First-principles data

* alpha-quartz SiO2 [P3221], nearest-neighbor Ge_Si–v_O pair, charge -1, spin 1/2, about C1 symmetry, nucleus: Si with 3 O at 1.64 to 1.66 Å and 1 Ge at 2.62 Å, 2.62 Å from the atom with the most spin: hybrid DFT (HSE06) (remark: a lower, rearranged state exists; the isotropic part lacks core polarization) ²⁹Si a_iso -963 MHz, axial component b of the ²⁹Si hyperfine tensor (A∥ = a + 2b) -32.8 MHz
* InGaZnO4 with an amorphous structure, Zn atom (bonded to 4 O; 2.23 Å from the defect) at interstitial H (charge -1; as a hydroxyl; nearest metals Zn at 2.2 Å, Ga at 2.2 Å, Ga at 2.6 Å, Zn at 2.8 Å and In at 3.1 Å): DFT (r2SCAN) (remark: not checked against measurements; a learned potential made the glass; metals trap two of the electrons, and in HSE06 such forms are almost never as stable as charge +1; includes a lasting rearrangement of the glass; without the cell's charged background, about 0.2 eV higher per unit of positive charge; with the core hole its sign may differ) Zn 1s BE shift (initial state only) vs. mean Zn BE of the defect-free film 0.01 eV, initial-state Zn 1s core-level binding energy shift relative to the same atom in the defect-free structure -0.43 eV